First-principles data

With r²SCAN+rVV10, we obtain for a C atom (in C3H8N; bonded to 3 H and C) of the adsorbed product of the step Hf(NEtMe)4 → Hf(NEtMe)3* + NEtMe* on clean Si(100)-p(2×2) surface with asymmetric dimers (surface coverage 0.85 nm⁻²) (remark: the product may have lower forms) a r(C-H) of 1.09 angstrom, a C–C bond length of 1.52 angstrom and a height relative to the topmost heavy atom of the surface before adsorption of 2.6 angstrom.

With r²SCAN on r²SCAN+rVV10 geometries, we obtain for a C atom (in C2H2; bonded to H and C, and to Al of the surface) of reacted C2H2 (turned into C2H3O (with OH from the slab, on Al)) on amorphous Al2O3 with 7.2 OH per nm² (coverage 0.90 per nm²) (remark: one small patch, and a learned potential made the glass; the surface is metastable, as it has a lower form; other products may be lower) a net Bader charge of the carbon atom in the ground state of -0.38 e, a Bader charge on C in the core-hole state, including the charge of the hole of -1.40 e and a core-hole-induced increase in the adsorbate's Bader electron count (overestimates CT) of 0.30.